Crystal & Symmetry & Case & Theory & Remark & Result \\
\hline
SrMn2Sb2 & P-3m1 & S substituting for Sb (S_Sb), 1 in 12 & HSE06 & doubtful & net spin magnetisation per cell 0.500 μB; largest single-site spin moment (m_max) 4.409 μB \\
Zr2Ta3C5 (110) & I4/mmm & 9.1 Å film & optB86b-vdW & doubtful: it includes the strain energy of another functional's geometry & specific surface energy 1.8 J/m^2 \\
β′-Mg9Si5 & - & Cu substituting for Mg (Cu_Mg) (11-fold site), 1 in 18 & HSE06 & - & substitution energy E_sub 1.0 eV \\
Mo4AlS8 & I-4m2 & (001) surface, 9.7 Å film & r²SCAN & - & IP 5.3 eV \\